First-principles data

Ca3AgSi3 in C2/m, No. 12 by DFT (r2SCAN) → enthalpy of formation -0.55 eV atom⁻¹
Ca3Ni4Al4 in I-43m, No. 217 by DFT (r2SCAN) → N_3d(EF) of Ca in states/(eV·Ca atom) 0.29, N_3d(EF) of Ni in states/(eV·Ni atom) 0.32, N_3p(EF) of Al in states/(eV·Al atom) 0.40
ordered Cs0.5Li0.5AmO2 in Cmcm, No. 63 by DFT (r2SCAN) → magnetic moment 1.50 μB/atom
Ni3Pt5 in Cmmm by DFT (r2SCAN) → magnitude of the spin contribution to the nickel magnetic moment in the presence of SOC 0.98 μ_B, magnitude of the spin contribution to the platinum magnetic moment in the presence of SOC 0.34 μ_B, net spin magnetic moment including spin–orbit interaction 4.38 μB per formula unit